Calculated properties

We ran PBEsol (partly with r²SCAN force constants) + T-matrix and Boltzmann transport on substitutional Zr on the C site in 4H-SiC (P6_3mc, No. 186) (4H polytype, C k site, charge state +2, Zr relaxed off-site, free-carrier scattering neglected, defect concentration 1×10²⁰ cm⁻³, T = 300 K, RTA) (remark: the same calculation in r2SCAN missed its lab check on dopants that give free carriers; the defect's scattering is probably a little low; from a small supercell, whose images affect the defect strongly) and found that its cut-off frequency below which phonon modes account for 50% of the lattice heat conduction is 2.0 THz and its Λ_ph at 50% cumulative κ_ph is 2200 nm.